DFT results

| Compound | Space group | Theory | Remark | Result |
|---|---|---|---|---|
| Mo6GeSi | Pm-3 | DFT-HSE06 | without LO-TO splitting | ω_max(Γ) 329 1/cm |
| ZrScInAl | I4/mmm | PET-OMat-S (machine-learned potential) | - | cell volume per atom 20.9 Å³ per atom |